DFT results

Compound; Symmetry; Method; Formation energy [eV atom⁻¹]; measured
AgAu2Zn; Fm-3m, #225; GGA-PBEsol; -0.1; -
LaYBr6; R3, #146; r2SCAN+rVV10; -2.2; -
rock-salt AgCl; Fm-3m; vdW-DF-cx; -0.5; formation enthalpy = -127 kJ/mol (cubic, 293 K)
CsI(IO3); P-1; r2SCAN+rVV10; -0.8; -